Calculated properties

Calculations on calcium ruthenium iridium germanide (Ca₂RuIrGe₂) (Ibam) with r²SCAN yield an interband imaginary permittivity ε″ at 0.5 eV of 4.4, an interband imaginary permittivity ε″ at 0.75 eV of 1.9, an interband imaginary permittivity ε″ at 1 eV of 9.9, an interband imaginary permittivity ε″ at 1.25 eV of 29, an interband imaginary permittivity ε″ at 1.5 eV of 23 and an interband imaginary permittivity ε″ at 2 eV of 17.
Calculations on Ca₃AsBr₃ (Pm3̄m) with r2SCAN+rVV10 shifted to the HSE06 gap yield a RI (long-wavelength limit) of 2.13, a high-frequency relative permittivity of 4.55, a real part of the complex refractive index at 589 nm of 2.31, a photon energy at which the direct absorption coefficient reaches 1 μm⁻¹ of 2.50 eV, a theoretical offset of the absorption onset above the band gap of 0.00 eV and a photon energy at which the direct absorption coefficient reaches 10 μm⁻¹ of 2.93 eV.